First-principles data

With DFT-HSE06, we obtain for a neutral vacant titanium site (Vac_Ti) in Ti2TaB6 (P-31m, No. 162) (supercell size: 54 atoms, reference: pure elements) (remark: doubtful: it includes the strain energy of another functional's geometry) a ΔEf of 3.74 eV. Calculations on Co3PtPd2 (C2/m) with MACE-MPA-0 (machine-learned potential) yield a volume of 13.5 Å3/atom. Calculations on a niobium-on-tantalum substitution (Nb_Ta) (next to 3 Mo and 11 Ta) in Ta6Mo (R-3m, No. 166) (substitution level 1/24) with DFT-PBEsol yield a substitutional energy of 0.05 eV. With DFT-PBEsol, we obtain for a (010)-oriented CsAu2P surface (Cmcm, No. 63) (film thickness 21.6 Å) a surface energy σ of 0.16 J/m². Calculations on a vanadium-on-niobium substitution in NbMoSeTe3 (P3m1, No. 156) (substitution level 1/4) with PBEsol+DMFT yield a maximum long-time d-shell magnetic moment in the paramagnetic phase of 1.324 μ_B and a maximum equal-time d-shell moment of 2.189 μ_B. Calculations on a neutral tin-on-gallium antisite defect (Sn_Ga) (5-fold site) in Sr2Rh4Ga3Sn (P-4m2, No. 115) (30-atom supercell) with DFT-r2SCAN yield an average outward movement of the atoms coordinating the defect site of 0.095 Å and a largest host-atom relaxation distance of 0.110 Å. Calculations on a tungsten-on-molybdenum substitution (W_Mo) (site 2 of 4) in Ti4Mo4C3N5 (P3m1, No. 156) (with 25% tungsten) with SG4 yield a N(E) within ~0.4 eV of EF of 0.502 states/eV per atom. With MS-B86bl, we obtain for a (010) film of CaZr5N6 (about 15 Å thick ({110} on the underlying cubic axes)) a N(E) within ~0.2 eV of EF of 0.300 states/eV per atom. Calculations on a nitrogen-on-oxygen substitution (N_O) in Fe3AuO (Cmcm, No. 63) (substitution level 1/6) with DFT-PBEsol yield a substitutional energy of 1.24 eV. Calculations on a magnesium-on-zinc substitution (Mg_Zn) in HfPd9Zn2 (P4/mmm, No. 123) (substitution level 1/4) with DFT-r2SCAN yield a N(E) within ~0.4 eV of EF of 0.748 states/eV per atom. Calculations on a (110)-oriented Sr5AgZn4 surface (P4/mmm, No. 123) (film thickness 8.1 Å) with N12 (remark: doubtful: it includes the strain energy of another functional's geometry) yield a surface energy σ of 0.59 J/m². Calculations on a lead-on-germanium substitution (Pb_Ge) in Cu2GeS3 (Imm2, No. 44) (substitution level 1/5) with vdW-DF2 yield a N(E) within ~0.4 eV of EF of 0.294 states/eV per atom. With HLE17, we obtain for a neutral vacant rhenium site (Vac_Re) in Rb2ReFCl5 (I4mm, No. 107) (36-atom supercell) a total magnetization of the cell of 5 μ_B and a maximum atom-resolved spin moment of 1.978 μ_B. Calculations on TiSnPtSe6 (P312, No. 149) with PBEsol+DMFT yield a calculated energy band gap of 0.32 eV. Calculations on a tin-on-silicon substitution (Sn_Si) (site 4 of 9) in ordered Ge2.5Si4.5C (Pm, No. 6) (substitution level 1/18) with DFT-r2SCAN yield an a-axis lattice constant of 6.471 Å, a b-axis lattice constant of 3.750 Å, a cell length c of 12.40 Å, an average distance from the dopant site to its 4 nearest neighbors of 2.503 Å and a per-atom volume change ΔV/V0 of 2.087 %. Calculations on a (110)-oriented Ti3V2N4 surface (C2/m, No. 12) (film thickness 11.1 Å) with vdW-DF3-opt1 (remark: doubtful: it includes the strain energy of another functional's geometry) yield a surface energy σ of 3.54 J/m². Calculations on a chromium-on-aluminum substitution (Cr_Al) in Cr3Si-type Nb3Al (substitution level 1/16) with DFT-HSE06 (remark: doubtful: the cell isn't fully relaxed) yield a N(E) within ~0.4 eV of EF of 0.947 states/eV per atom. Calculations on a (100)-oriented La4Sn2O surface (I4/mmm, No. 139) (film thickness 12.1 Å) with DFT (LDA) yield a calculated energy band gap of 0.00 eV. Calculations on PdZn3 (I4/mmm) with DFT-r2SCAN yield a volume of 13.9 Å3/atom. Calculations on BaRh2F12 (P-1) with r²SCAN+D3(BJ) yield a calculated largest gap near EF of 2.143 eV and a calculated energy separation between the highest filled and lowest empty states of 0.284 eV. With DFT-r2SCAN, we obtain for a selenium-on-phosphorus substitution (Se_P) (site 1 of 2) in La5P4S (C2/m, No. 12) (substitution level 1/12) a substitutional energy of -1.09 eV. With DFT-HSE06, we obtain for a sulfur-on-oxygen substitution (S_O) in SrIn2O4 (Fd-3m, No. 227) (substitution level 1/16) a calculated largest gap near EF of 2.766 eV and a calculated energy separation between the highest filled and lowest empty states of 2.766 eV. When undoped SrIn2O4 (tunnel structure, Pnma) is measured, the band gap is 3.6 eV. With DFT-r2SCAN, we obtain for Y6As4PBi (C2/m, No. 12) a mass per unit volume of 5.830 g cm⁻³, a ⟨dNN⟩ of 2.877 Å, an a-axis lattice constant of 7.214 Å, a b-axis lattice constant of 12.47 Å, a cell length c of 7.199 Å and a β angle of the conventional unit cell of 109.3 °. With DFT-HSE06, we obtain for P substituting for S (next to 1 Mg and 3 Mn) in Mg2CrMn3S8 (R-3m) (1 in 16) a N(E) within ~0.4 eV of EF of 0.219 states/eV per atom, a spin polarization near the Fermi level of 99.99 %, a total magnetization of the cell of 29 μ_B and a maximum atom-resolved spin moment of 4.177 μ_B. Calculations on a (010)-oriented Ba3Ag4Sn2 surface (C2/m, No. 12) (film thickness 7.2 Å) with DFT-PBEsol yield a work function Φ of 3.23 eV. Calculations on a magnesium-on-beryllium substitution (Mg_Be) in BeCdSe2 (Pmn21, No. 31) (substitution level 1/8) with r²SCAN+D3(BJ)-ATM yield a substitutional energy of -1.08 eV. Calculations on the (100) surface of Ga3Al2P4Sb (Imm2) (7.9 Å film) with TASK yield an electron affinity χ of 3.66 eV. Calculations on CaRuGa2 (R-3m, No. 166) with DFT-PBEsol yield a N(E) within ~0.4 eV of EF of 0.497 states/eV per atom. With DFT-HSE06, we obtain for a neutral vacant strontium site (Vac_Sr) in ordered Ba0.5Sr0.5Ge (Pmc21, No. 26) (supercell size: 32 atoms, reference: pure elements) (remark: doubtful: it includes the strain energy of another functional's geometry) a ΔEf of 1.93 eV. With DFT-r2SCAN, we obtain for a (101)-oriented YPdBi2 surface (P4/nmm, No. 129) (film thickness 8.2 Å) a N(E) within ~0.2 eV of EF of 0.612 states/eV per atom. With DFT-PBEsol, we obtain for a (101) slab of W2Mo (≈12-Å-thick layer, film plane {310} in the underlying cubic frame, outermost W exchanged for Cr) a ⟨dNN⟩ of 2.615 Å, a thickness t measured between outermost atomic centres of 10.26 Å and a distance from a substituted site to the nearest host atom in the film of 2.512 Å. With DFT-PBEsol, we obtain for a (11-20)-oriented MnFe2Ni surface (R-3m, No. 166) (film thickness 7.3 Å) (remark: doubtful) a ⟨dNN⟩ of 2.389 Å, a slab thickness d between the centres of the outermost atoms of 6.296 Å and a separation of the closest pair of atoms of 2.364 Å.